Compound; Space group; Functional; Result
CH5ClN6; No. 14; r2SCAN+rVV10; "electrons per atom (filled shells, C 2p) 2.0; band centre from the valence band top (filled shells, C 2p) -6.45 eV; electrons per atom (filled shells, H 1s) 0.5; band centre from the valence band top (filled shells, H 1s) -7.65 eV; electrons per atom (filled shells, N 2p) 3.5; band centre from the valence band top (filled shells, N 2p) -5.38 eV"
BaLaAuTe2S; No. 63; r2SCAN+rVV10; "electrons per atom (filled shells, Ba 5p) 6.0; band centre from the valence band top (filled shells, Ba 5p) -13.21 eV; electrons per atom (filled shells, La 5d) 1.9; electrons per atom (filled shells, La 4f) 0.2; band centre from the valence band top (filled shells, La 4f) -1.41 eV; electrons per atom (filled shells, Au 5d) 9.7"
Ni9Ga2Ge; P4/mmm; r²SCAN; "electrons per atom (filled shells, Ni 3d) 8.8; band centre from the Fermi level (filled shells, Ni 3d) -2.01 eV; electrons per atom (filled shells, Ga 4s) 1.3; band centre from the Fermi level (filled shells, Ga 4s) -7.40 eV; electrons per atom (filled shells, Ga 4p) 2.5; band centre from the Fermi level (filled shells, Ga 4p) -4.35 eV"
TlMnNpS4; No. 11; r²SCAN; "electrons per atom (filled shells, Tl 6s) 1.9; band centre from the Fermi level (filled shells, Tl 6s) -4.50 eV; electrons per atom (filled shells, Tl 6p) 0.8; electrons per atom (filled shells, Mn 3d) 5.3; band centre from the Fermi level (filled shells, Mn 3d) -3.15 eV; electrons per atom (filled shells, Np 6d) 2.2"
V3Mo(PO4)6; No. 1; r2SCAN+U; "electrons per atom (filled shells, O 2p) 4.9; band centre from the valence band top (filled shells, O 2p) -4.17 eV"
C10H10N8; P21/c; r2SCAN+rVV10; "electrons per atom (filled shells, C 2p) 2.3; band centre from the valence band top (filled shells, C 2p) -5.91 eV; electrons per atom (filled shells, H 1s) 0.6; band centre from the valence band top (filled shells, H 1s) -7.04 eV; electrons per atom (filled shells, N 2p) 3.5; band centre from the valence band top (filled shells, N 2p) -4.74 eV"
La2CuGa10; No. 139; r²SCAN; "electrons per atom (filled shells, La 5d) 2.1; band centre from the Fermi level (filled shells, La 5d) -3.01 eV; electrons per atom (filled shells, La 4f) 0.2; band centre from the Fermi level (filled shells, La 4f) -1.54 eV; electrons per atom (filled shells, Cu 3d) 9.7; band centre from the Fermi level (filled shells, Cu 3d) -3.97 eV"
Ca3Pt2In; No. 71; r²SCAN; "electrons per atom (filled shells, Pt 5d) 9.4; band centre from the Fermi level (filled shells, Pt 5d) -2.85 eV; electrons per atom (filled shells, In 5s) 1.6; band centre from the Fermi level (filled shells, In 5s) -5.53 eV; electrons per atom (filled shells, In 5p) 2.6; band centre from the Fermi level (filled shells, In 5p) -2.42 eV"